Calculated properties

hydroxylated α-Al2O3(0001), with 15.3 bridging OH per nm², reaction O-H* + Sn(tBu)(NMe2)3 → O-Sn(tBu)(NMe2)2* + HNMe2 (first ligand exchange), lateral cell size 1.37 nm²
functional: HSE06-D3(BJ)//r²SCAN+rVV10
remark: not checked against measurements; includes a rearrangement after desorption; other bonds change too
desorption energy of the gaseous product: -1.05 eV

amorphous indium gallium zinc oxide with an atomic ratio of In:Ga:Zn = 1:3:6, O atom (bonded to 1 Ga and 2 Zn; 2.92 Å from the defect) at interstitial H (charge -1; as H on metal; nearest metals Zn at 1.6 Å, Zn at 1.7 Å, Zn at 2.8 Å, Zn at 2.8 Å and Ga at 2.9 Å)
functional: HSE06 on r²SCAN geometries
remark: such values missed their lab check; a learned potential made the glass; usually not the lowest form at this charge; includes a lasting rearrangement of the glass
quadrupole coupling C_Q of ¹⁷O: 3.58 MHz

the reaction HCOOH* → HCO* + OH* on Rh(211) precovered with 1.7 (MeCp) per nm², 1.78 nm² cell
functional: harmonic transition-state theory on r²SCAN+rVV10//rev-vdW-DF2
remark: the same calculation in rev-vdW-DF2 missed its lab check on clean surfaces' barriers; the layer rearranges into a lower form than its reference; the layer has a lower arrangement that the search missed; the slab's lower magnetic state isn't used
log10 of the backward rate constant in s⁻¹ (300 °C, per site at unit coverages): 2.0

Os-doped 2H-MoS2 (P63/mmc) with 4.17% of Mo sites substituted (7.7×10²⁰ cm⁻³), bulk layered crystal, periodic array of neutral dopants, at the undoped r2SCAN+rVV10 lattice, second-lowest competing form, site symmetry m
functional: r²SCAN+rVV10
remark: not checked against measurements
energy relative to the preferred form with site symmetry mm2: 0.34 eV
mean nearest-neighbor distance of Os: 2.379 Å
shortest nearest-neighbor distance of Os: 2.368 Å
longest nearest-neighbor distance of Os: 2.402 Å
displacement of Os from the lattice site: 0.11 Å

gaseous TiCpH2, name: (cyclopentadienyl)dihydridotitanium
functional: binary-encounter-Bethe (BEB) theory on G0W0 levels//ωB97X-D3(BJ)
remark: not checked against measurements
peak total electron-impact ionization cross section: 16.7 Å²
electron energy at the peak of the ionization cross section: 72 eV

gaseous Zr(tBu)(OMe)3⁻, doublet, anion of: (tert-butyl)trimethoxozirconium
functional: ωB97X-D3(BJ)
remark: the ion is at best metastable
zero-point energy: 6.574 eV

boron at the Σ11 (113)[1-10] symmetric tilt boundary of body-centered cubic W, most favorable interstitial site, 1 solute per 1.00 nm² of boundary
functional: r2SCAN
remark: this method missed its lab check
segregation energy from an interstitial site in bulk W (negative if bound): -4.48 eV

monoclinic HfO2 (P21/c), S on O's site next to Zr on Hf's site, charge +1, spin 1/2, on the O site with 3 Hf at a mean 2.08 Å, about C1 symmetry, nucleus: Hf with 6 O at 2.05 to 2.25 Å and 1 S at 2.43 Å, 2.43 Å from the atom with the most spin
functional: PBEsol on HSE06 geometries
remark: this charge is never the stable one
net spin on the atom (in its Voronoi cell): 0.015 electrons

perovskite cell of 8 CaTiO3 units with 1 of its titanium atoms replaced by cerium, unstressed, P1 symmetry, axes ordered a ≤ b ≤ c (pseudocubic), single domain, 0 K, fixed strain
functional: r²SCAN+rVV10 with PBEsol's Born charges and ε∞
remark: this method missed its lab check; the cell is polar, so this may be a frozen ferroelectric's response; r2SCAN+rVV10 overestimates undoped CaTiO3's permittivity
mean static permittivity: 63.7
static permittivity along a: 68.1
static permittivity along b: 63.5
static permittivity along c: 59.4

gas-phase dissociative ionization e⁻ + W(CO)5(PMe3) → W(CO)5 + PMe3⁺ + 2 e⁻
functional: r²SCAN-D4//ωB97X-D3(BJ)
remark: not checked against measurements
thermochemical threshold energy at 0 K: 9.81 eV

reaction of adsorbed cyclo[CCCH2CH2CCCH2CH] with adsorbed O to adsorbed cyclo[CCCH2CH2CCCHCH] and OH on Ir(100)
functional: rev-vdW-DF2
remark: this method missed its lab check
activation barrier from the separately adsorbed reactants: 0.97 eV

wurtzite AlN co-doped with Zn (12.5% of cation sites) and Ge (12.5% of cation sites), zero stress, single Al36Zn6Ge6N48 SQS, homogeneous polarization switching via the nonpolar h-BN-like phase
functional: LDA
remark: not checked against measurements
switching barrier: 266.4 meV per formula unit
energy of the reversed state relative to the start, with the dopants left in place: -3.4 meV per formula unit
spontaneous polarization (half the charge switched along c): 137.3 μC/cm²

thermal ALD of RhAl on Al/Rh-terminated RhAl(110) from [RhCl(CO)2]2, then AlCl3, then H2, doses: 10 Pa for 2 s then 100 Pa for 10 s then 100 Pa for 10 s, with 5 s purges
functional: a mean-field microkinetic model on optB88-vdW//rev-vdW-DF2 (worse than guessing on published processes)
remark: this model missed its lab check; growth from the precursor alone may be false; the model has no sink for the precursor's carbon, so any that stays limits growth; no growth of RhAl; that may be false, as this functional puts deposition too far uphill
net Rh growth per cycle (100 °C): 0.025 atoms/nm²

Ta5N6 (P63/mcm), Re migration by the interstitial mechanism
functional: r2SCAN
remark: not checked against measurements; the ideal crystal is unstable in this method; a lower path may be missing; may be a little too low, as the path may rely on the cell's periodic images
migration barrier (within the (001) plane): 3.71 eV
upper bound on the migration barrier (in all three dimensions): 5.13 eV
solution energy at the highest saddle (against bulk Re): 8.11 eV

wurtzite aluminium nitride, (Zr(Al) + V(N)) complex, charge 0, spin 1, about Cs symmetry, nucleus: N with 4 Al at 1.87 to 1.91 Å, 3.56 Å from the atom with the most spin, mean of 2 alike
functional: r²SCAN on HSE06 geometries
remark: in a test radical the isotropic part was over 25% off the all-electron value
isotropic ¹⁴N hyperfine coupling a: 10.0 MHz
axial ¹⁴N hyperfine coupling b (A∥ = a + 2b): 1.46 MHz

InGaZnO4 (P2/m), Co on Ga's site, Ga and Zn ordered in rows, charge -1, spin 3/2, about Cs symmetry, nucleus: Zn with 4 O at 1.94 to 2.01 Å, 3.31 Å from the atom with the most spin, mean of 2 alike
functional: HSE06
remark: the isotropic part lacks core polarization
isotropic ⁶⁷Zn hyperfine coupling a: 0.78 MHz
axial ⁶⁷Zn hyperfine coupling b (A∥ = a + 2b): 0.14 MHz

Zr2Al2O7 (amorphous), one Kr atom, most favorable site in one cell, center to nearest glass atom 2.19 Å before insertion, shortest contact after insertion 2.61 Å for Kr–O
functional: r²SCAN+rVV10
remark: not checked against measurements; a learned potential made the glass; bonds of the glass change
solution energy (from the free gas, negative if bound): 1.93 eV
zero-point correction to the solution energy: 0.03 eV

CaTiO3 (perovskite, 8 f.u. cell, 6 Nd in place of Ca, 6 Al in place of Ti), single SQS cell, stress σ = 0, SG Pm, pseudocubic setting with a ≤ b ≤ c
functional: PBEsol on r²SCAN+rVV10 geometries
remark: not checked against measurements
mean Born effective charge of Ca along a: 2.48 e
mean Born effective charge of Ca along b: 2.89 e
mean Born effective charge of Ca along c: 2.76 e
mean Born effective charge of Nd along a: 4.04 e
mean Born effective charge of Nd along b: 4.20 e
mean Born effective charge of Nd along c: 4.17 e

bare Si(100), with buckled dimers (p(2×2)), reaction ZrCl4 → ZrCl3* + Cl* (dissociative adsorption), 1.18 nm² cell
functional: RPBE//r²SCAN+rVV10
remark: r2SCAN+rVV10 missed its lab check on barriers; a higher saddle may lie on the way; the saddle covers only a later part of the step; the saddle covers only part of the step
reverse barrier: 0.04 eV

a shorted capacitor of tetragonal (P4mm) PbTiO3 (001) between Cu(001) electrodes, 16 cation planes thick, ending in TiO2 below and PbO above, fcc Cu strained to fit the film, abrupt single-domain model, polarized toward the top interface
functional: LDA on r²SCAN+rVV10 geometries
remark: not checked against measurements; the electrode is strained by up to 8.7%; a band edge is near the Fermi level in r2SCAN+rVV10, so carriers may spill into the film
out-of-plane electric field in the film (negative if it opposes the polarization): -2.2 MV/cm

GaAs (110) surface, otherwise clean, reaction Cl* + H* → HCl(g) (recombinative desorption) at two bonded surface atoms (Ga-Cl and As-H), lateral cell area of 1.35 nm²
functional: r²SCAN+rVV10
zero-point correction to the activation barrier: -0.10 eV
zero-point correction to the reaction energy (to the separated products): -0.05 eV

Al(N(CH3)2)I2 adsorbed on Al/Cu-terminated η2-CuAl(001) (axes b < c < a)
functional: rev-vdW-DF2
zero-point energy change on adsorption: 0.03 eV
net Bader charge on the adsorbate: -0.39 e
work function change on adsorption (one adsorbate per 1.23 nm²): 0.22 eV
highest harmonic wavenumber of the adsorbate: 3016 cm-1

Pca2₁ Hf0.5Zr0.5O2 with 18.8% Ho on cation sites, compensated by vacancies on 4.69% of O sites, σ = 0, Hf13Zr13Ho6O61 SQS (one configuration), monodomain, direction 1 = longest axis, direction 3 = +P defined from the fluorite structure
functional: r2SCAN
remark: not checked against measurements; the polar phase is strongly distorted; a more distorted form of the stress-free polar phase is lower
elastic constant C11: 311 GPa
elastic constant C22: 379 GPa
elastic constant C33: 367 GPa
elastic constant C23: 129 GPa
elastic constant C13: 96 GPa
elastic constant C12: 129 GPa

rutile titanium(IV) oxide, vanadium substitutional on Ti, charge 0, spin 1/2, about C2v symmetry, nucleus: Ti with 6 O at 1.90 to 2.01 Å, 2.92 Å from the atom with the most spin, mean of 2 alike
functional: r²SCAN on HSE06 geometries
remark: its structure isn't quite that of the measured centre
net spin on the atom (in its Voronoi cell): 0.012 electrons

hafnium(III) nitride (HfN) (Fm-3m), I bound to the Hf vacancy, I coordination: 6 N + 12 Hf, incl. E_f of the Hf vacancy, μ_I from I2(g), μ_Hf from elemental Hf
functional: PBEsol on rescaled r²SCAN geometries
remark: not checked against measurements
solution energy (without zero-point energy): 8.98 eV
solution energy (with zero-point energy from r2SCAN): 9.00 eV

amorphous In-Ga-O with In:Ga = 2:1, O atom (bonded to 2 In and 1 Ga at 1.92 to 2.18 Å), undefected host, quenched structure no. 4
functional: r2SCAN
remark: such values missed their lab check; a learned potential made the glass
quadrupole coupling C_Q of ¹⁷O: 4.81 MHz
field-gradient asymmetry η: 0.53

an extra Mg atom in amorphous CaMgSi2O6, mean over cells' lowest sites
functional: r²SCAN+rVV10 on r²SCAN geometries
remark: not checked against measurements; a learned potential made the glass
transition level above valence band (+2/0): 3.50 eV

quartz (silicon(IV) oxide) (P3221), (P(Si) + H(i)) complex, net spin moment: 0 μB for charge 0, 1 μB for charge -1
functional: r2SCAN
remark: one charge is never the lowest (negative U); such energies were too low in their lab check
vertical photoionization energy (electron release from charge -1): 2.58 eV
vertical emission energy if radiative (hole capture at charge -1): 4.03 eV

HF2⁻ attack on the Ge-Ge bond of Ge(OGeH3)(GeH3)2-GeH3 in aqueous solution (cluster model of native-oxide-covered germanium), direct reaction in 1 M etchant without forming an adduct, 3 extra explicit solvent waters
functional: ωB97M-V/C-PCM//B3LYP-D4
remark: this method missed its lab check; the change with temperature is unreliable; ωB97M-V's barriers for Ge and SiGe are far above those from measured etch rates
log10 of the Eyring rate per bond in s⁻¹ (80 °C, 1 mol/L of etchant): -9.1

ScI3* on Al/Sc-terminated Al3Sc(111) precovered with 8.6 CH3/nm², lateral cell area: 1.16 nm²
functional: RPBE//rev-vdW-DF2
remark: the same calculation in rev-vdW-DF2 missed its lab check on clean surfaces; it binds differently on the clean surface
change in adsorption energy from the clean surface (positive if weaker): 1.73 eV

a free-standing (101) film of 5 cation layers cut from tetragonal (P42/nmc) Hf0.5Zr0.5O2, indexed on a 3.6 × 3.6 × 5.2 Å cell, Hf and Zr in alternate planes, with 4 HF taken up on each face per 45 Å² cell
functional: one-shot HSE06 on r²SCAN+rVV10 orbitals and geometries
remark: not checked against measurements; it may have no barrier to the lower form; sensitive to the arrangement of H; only metastable; the k-mesh can miss a band edge
electron affinity (from the bulk band edge, face with the higher vacuum level): 1.69 eV
electron affinity (from the bulk band edge, face with the lower vacuum level): 1.46 eV

Nb4N3 (I4/mmm), Fe on Nb's site, the lowest of the inequivalent sites, rich limits set by the pure elements or spontaneous vacancies, ignoring other compounds
functional: RPBE on r²SCAN geometries
remark: not checked against measurements
solution energy (Nb-rich, Fe from bulk Fe): 1.87 eV
solution energy (N-rich, Fe from bulk Fe): 0.50 eV